Ca3LiO6Sb (R-3c) was studied in r2SCAN, where its E_form equals -2.7 eV/atom.
Cs3F6Y (Fm-3m) was studied in r2SCAN, where its E_form equals -3.5 eV/atom.
InLa3O6 (R-3) was studied in r2SCAN, where its E_form equals -3.2 eV/atom.
Within r2SCAN+rVV10, Ba2C6Th (C2/m) is found to have an E_form of -0.1 eV/atom.
scheelite zirconium germanate was studied in r2SCAN, where its E_form equals -2.8 eV/atom.
O8ReScW (P3m1) was studied in rev-vdW-DF2, where its E_form equals -2.4 eV/atom.
Br2OPo (P21/m) was studied in r2SCAN+rVV10, where its E_form equals -0.8 eV/atom.
Ni2Sc4SnZn (I4/mcm) was studied in r2SCAN, where its E_form equals -0.5 eV/atom.